DFT results

HSE06 hybrid DFT gives carbon incorporated on the nitrogen sublattice (C$_{\mathrm{N}}$) in Ba$_3$Ca$_2$Si$_2$N$_6$ (C2/c, No. 15) (Wyckoff position 8f (0.21, 0.09, 0.45)) a (0/-) CTL above the VBM of 1.20 eV and a (0/-) CTL below the CBM of 1.43 eV.